Simulation summary

formula & space group & system & theory & remark & result \\
\hline
Y4ZnSe3 & I4/mmm & neutral Zn vacancy, 32-atom cell & vdW-DF & - & N(E) within ~0.4 eV of E$_F$ 0.490 states/eV per atom \\
Si2 Ta1 & No. 151 & Ti on the Si site (Ti$_\text{Si}$), 1 in 18 & LDA & - & N(E) within ~0.4 eV of E$_F$ 0.344 states/eV per atom \\
Ca1 Ir1 Pt1 Si2 & No. 67 & Ru on the Ir site (Ru$_\text{Ir}$), 1 in 6 & LDA & - & N(E) within ~0.4 eV of E$_F$ 0.384 states/eV per atom \\
Hf2NbPd9 & P4/mmm & Mo substituting for Hf, 1 in 4 & HSE06 & - & N(E) within ~0.4 eV of E$_F$ 0.240 states/eV per atom; spin polarization P close to the Fermi level 60.00 %; total magnetic moment per cell 4.83 μ_B; largest atomic spin magnetic moment 2.877 μ_B \\
Al16 Rh7 Ti6 & No. 225 & neutral Mg in an interstitial position (Mg$_\text{i}$), 29-atom cell & HISS & - & N(E) within ~0.4 eV of E$_F$ 0.315 states/eV per atom \\
Y2ZrP3 & I4/mmm & neutral P interstitial, 30-atom cell & HSE06 & - & N(E) within ~0.4 eV of E$_F$ 0.191 states/eV per atom \\
Pd8 Sc2 Te1 & No. 123 & Se on the Te site (Se$_\text{Te}$), 1 in 4 & r2SCAN & - & N(E) within ~0.4 eV of E$_F$ 0.303 states/eV per atom \\
InSb3SeTe5 & R3m & Ga substituting for In, 1 in 4 & rVV10 & - & N(E) within ~0.4 eV of E$_F$ 0.252 states/eV per atom \\
C5 Nb1 Si3 Ta1 & No. 156 & neutral Ta-on-Nb antisite defect (Ta$_\text{Nb}$), 40-atom cell & OFR2 & - & N(E) within ~0.4 eV of E$_F$ 0.320 states/eV per atom \\
C15 Nb4 S1 Ta16 & No. 8 & - & OFR2 & - & N(E) within ~0.4 eV of E$_F$ 0.359 states/eV per atom \\
Ru5Rh & P-6m2 & - & r2SCAN & - & N(E) within ~0.4 eV of E$_F$ 0.861 states/eV per atom \\
Fe1 Ga2 Ir4 Zn1 & No. 123 & - & r2SCAN+rVV10 & - & N(E) within ~0.4 eV of E$_F$ 0.201 states/eV per atom; spin polarization P close to the Fermi level 13.62 %; largest atomic spin magnetic moment 3.442 μ_B \\
SrAgIn2Sn & I4mm & neutral Sn-on-In antisite, 25-atom cell & PBEsol & - & N(E) within ~0.4 eV of E$_F$ 0.275 states/eV per atom \\
Ga1 Sc3 Zn2 & No. 123 & - & HISS & - & N(E) within ~0.4 eV of E$_F$ 0.454 states/eV per atom \\
Al1 N6 Nb1 W4 & No. 156 & Mo on the W site (Mo$_\text{W}$) (site 4 of 4), 25% Mo & r2SCAN & - & N(E) within ~0.4 eV of E$_F$ 0.580 states/eV per atom \\
Co1 Cr1 V2 & No. 123 & neutral Co-on-Cr antisite defect (Co$_\text{Cr}$), 32-atom cell & PBEsol & - & N(E) within ~0.4 eV of E$_F$ 1.022 states/eV per atom; spin polarization P close to the Fermi level 22.25 %; total magnetic moment per cell 9.301 μ_B; largest atomic spin magnetic moment 0.979 μ_B \\
CeCo4B4-type YRh$_4$B$_4$ & - & - & N12 & - & N(E) within ~0.4 eV of E$_F$ 0.423 states/eV per atom \\
Ag1 Co4 Ta1 & No. 216 & Au on the Ag site (Au$_\text{Ag}$), 1 in 4 & r2SCAN & - & N(E) within ~0.4 eV of E$_F$ 0.959 states/eV per atom; spin polarization P close to the Fermi level -54.36 %; total magnetic moment per cell 21.93 μ_B; largest atomic spin magnetic moment 1.621 μ_B \\
Ag7 Au2 & No. 162 & Ni on the Au site (Ni$_\text{Au}$), 25% Ni & HSEsol & - & N(E) within ~0.4 eV of E$_F$ 0.254 states/eV per atom \\
Ir1 La3 Pt2 & No. 12 & - & HSE06 & - & N(E) within ~0.4 eV of E$_F$ 0.469 states/eV per atom \\
Ru1 V2 & No. 139 & Pd on the Ru site (Pd$_\text{Ru}$), 1 in 9 & HSE06 & - & N(E) within ~0.4 eV of E$_F$ 0.659 states/eV per atom \\
Ag6 Al1 Mg1 & No. 187 & neutral missing Ag atom (v$_\text{Ag}$) (site 1 of 2), 24-atom cell & r2SCAN+rVV10 & doubtful & N(E) within ~0.4 eV of E$_F$ 0.308 states/eV per atom \\
Bi1 C1 Pb1 Sc4 & No. 63 & - & r2SCAN+rVV10+SOC & - & N(E) within ~0.4 eV of E$_F$ 0.606 states/eV per atom \\
V2Pd & Fd-3m & Co substituting for Pd, 1 in 8 & GAM & - & N(E) within ~0.4 eV of E$_F$ 1.060 states/eV per atom; spin polarization P close to the Fermi level -1.26 %; largest atomic spin magnetic moment 1.802 μ_B \\
GaAl3N3Sb & - & neutral Al vacancy (site 3 of 3) in a sheet, 32-atom cell & r2SCAN & - & N(E) within ~0.4 eV of E$_F$ 0.265 states/eV per atom \\
Al4 Ni1 Pt1 Ru2 & No. 99 & - & HSEsol & - & N(E) within ~0.4 eV of E$_F$ 0.240 states/eV per atom \\
V3Al & Cmmm & - & HSE06 & - & N(E) within ~0.4 eV of E$_F$ 0.829 states/eV per atom \\
Ag1 Au1 Ca2 & No. 225 & neutral missing Ag atom (v$_\text{Ag}$), 32-atom cell & MS0 & - & N(E) within ~0.4 eV of E$_F$ 0.606 states/eV per atom \\
SrPdIn4 & P21/m & Ca substituting for Sr, 1 in 4 & PBEsol & doubtful & N(E) within ~0.4 eV of E$_F$ 0.391 states/eV per atom \\
Co1 Ni1 Pd2 Sb8 & No. 2 & - & PBEsol & - & N(E) within ~0.4 eV of E$_F$ 0.464 states/eV per atom; mixing enthalpy with respect to P21/c PdNiSb$_4$ and P21/c PdCoSb$_4$ -0.774 meV atom⁻¹ \\
AgInSe2 & R-3m & Bi substituting for Se, 3.85% Bi & r2SCAN & - & N(E) within ~0.4 eV of E$_F$ 0.271 states/eV per atom \\
Heusler MnCo$_2$Sn & - & Pt on the Mn site (Pt$_\text{Mn}$), 1 in 8 & r2SCAN & - & N(E) within ~0.4 eV of E$_F$ 0.535 states/eV per atom; spin polarization P close to the Fermi level -6.38 %; total magnetic moment per cell 39.67 μ_B; largest atomic spin magnetic moment 3.502 μ_B \\